DFT results

| Compound | Space group | Functional | Result |
|---|---|---|---|
| Mg5CuHg3 | I4mm, No. 107 | DFT (r2SCAN) | density 7.43 g/cm³; cohesive energy 1.69 eV/atom; states at Fermi level 0.297 per eV per atom |
| CaLa5In2 | I4/mmm, No. 139 | DFT (PBEsol) | logarithmic mean energy of the phonons that couple 6.7 meV; London penetration depth without defects 101 nm; coherence length without defects 28 nm; spread of the superconducting gap over the Fermi surface 29 %; product of λ and the phonons' mean square energy 68 meV²; depairing current density without defects 36 MA/cm² |
| NaHfZrTe3 | R3m, No. 160 | DFT (PBEsol) | formation energy -0.88 eV per atom |
| CaIrN | P4/mmm, No. 123 | r2SCAN+rVV10, for the best-conducting or the mean polarisation | energy of the lowest plasmon for the best-conducting or the mean polarisation 4.94 eV |